Simulation summary

When CsSmCdSe3 (Cmcm) is measured, the density is 5.529 g/cm³ (orthorhombic, 153 K, calculated from X-ray cell). r2SCAN+rVV10 gives CsSmCdSe3 (space group Cmcm) a density of 5.48 g/cm³ and an energy above competing phases of -11 meV/atom.

r2SCAN meta-GGA predicts that RbGaO2 (space group Pbca) has a density of 4.80 g/cm³, an energy above competing phases of -84 meV/atom and a cohesive energy of 4.33 eV/atom.

r2SCAN meta-GGA predicts that intermetallic CaScIn6 (space group P4/mmm, no. 123) has a density of 6.68 g/cm³, an energy above competing phases of 26 meV/atom, a cohesive energy of 2.96 eV/atom and a states at Fermi level of 0.48 per eV per atom.

r2SCAN+rVV10 predicts that intermetallic Sc3MgIn (space group I4mm, no. 107) has a density of 3.96 g/cm³, an energy above competing phases of 56 meV/atom, a cohesive energy of 3.68 eV/atom and a states at Fermi level of 0.63 per eV per atom.